When YRe2SiC (space group Cmcm) is calculated with r²SCAN+rVV10, the density of states within about 0.4 eV of the Fermi level is 0.469 states/eV per atom. When BiLaBaCl8 (space group #5) is calculated with PBEsol, the mean distance from La to its 8 nearest neighbours is 2.865 Å and the mean distance from Bi to its 8 nearest neighbours is 2.834 Å. When a neutral Ti vacancy in FeB-type titanium monosilicide (32-atom host supercell) is calculated with r2SCAN, the mean outward shift of the defect site's first shell of neighbours is -0.078 Å and the largest shift of a host atom is 0.115 Å. When a (100)-oriented surface of PtNi (space group #12) (8.7 Å thick film) is calculated with MEAM (force field), the surface energy is 1.70 J/m².